DFT results

When Ag₃Pd on Ag(111) at 30 °C and −1% strain is calculated with RPBE, the mean d-band energy is -3.77 eV, the energy change of the most favourable swap with the second atomic layer is -0.22 eV and the ΔE_ads(CO) is -0.929 eV. We ran the study of doping limits (r2SCAN, against HSE06's band edges) on LaBN₂ [R-3c] and found that its lowest Fermi level attainable by p-type doping, referenced to the VBM is 0.76 eV, its E_CBM − E_pin for n-type doping is -0.12 eV and its higher of the two doping limits, each measured into the gap from its band edge is 0.76 eV.